Simulation summary

Within GGA-PBE, a (110)-oriented surface of tetragonal IrNiCuAl3 [P4mm] (film 6.3 angstroms in thickness) is found to have an avg. NN distance rNN of 2.521 Å, a z_max − z_min of the slab's atomic positions of 4.589 Å and a shortest interatomic distance of 2.413 Å.
A (110)-oriented surface of monoclinic W5Re2 [C2/m] (film 8.6 angstroms in thickness) was studied in GGA-PBEsol, where its avg. NN distance rNN equals 2.603 Å, its z_max − z_min of the slab's atomic positions equals 7.687 Å and its shortest interatomic distance equals 2.521 Å.
Within GGA-PBE, a (11-20)-oriented surface of rhombohedral CdZnO2 [R3m] (film 6.9 angstroms in thickness) is found to have an avg. NN distance rNN of 1.987 Å, a z_max − z_min of the slab's atomic positions of 5.527 Å and a shortest interatomic distance of 1.884 Å.
The (0001) surface of corundum-type Ti2O3 [R-3c] (7.0 Å film) was studied in GGA-PBEsol, where its avg. NN distance rNN equals 1.914 Å, its z_max − z_min of the slab's atomic positions equals 5.539 Å and its shortest interatomic distance equals 1.822 Å.